First-principles data

bare ruthenium(0001), tetrakis(dimethylamido)hafnium adsorbed on a full inhibitor layer of butyltrihydroxysilane (bound by Si(nBu)(OH)3 → SiC4H11O3* + ½ H2; 5.1 per nm²), less one molecule per cell,, 1.57 nm² supercell / r2SCAN+rVV10 (remark: the reference layer relaxed to a lower form) / interatomic distance of the closest molecule–inhibitor hydrogen–hydrogen pair: 2.27 Å / z-position of the precursor Hf relative to the top heavy atom of the undisturbed layer: 2.7 Å / q_Bader of the adsorbed molecule: 0.02 e
amorphous SiO2 with 4.1 OH per nm², tricarbonyl(trimethylenemethane)ruthenium adsorbed on a full inhibitor layer of octylphosphonic acid (bound by OctPO3H2 + OH* → PC8H18O3* + H2O; 4.1 per nm²), 1.45 nm² cell / r2SCAN+rVV10 (remark: one patch of a glass that a learned potential made; the slab has a lower form) / interatomic distance of the closest molecule–inhibitor hydrogen–hydrogen pair: 2.28 Å / z-position of the precursor Ru relative to the top heavy atom of the undisturbed layer: 0.0 Å / q_Bader of the adsorbed molecule: -0.01 e
bare copper(111), (benzene)(1,3-cyclohexadiene)ruthenium adsorbed on a full inhibitor layer of butanethiol (bound by BuSH → C4H9S* + ½ H2; 6.1 per nm²), less one molecule per cell,, 1.48 nm² supercell / r2SCAN+rVV10 / interatomic distance of the closest molecule–inhibitor hydrogen–hydrogen pair: 2.16 Å / z-position of the precursor Ru relative to the top heavy atom of the undisturbed layer: 2.5 Å / q_Bader of the adsorbed molecule: 0.02 e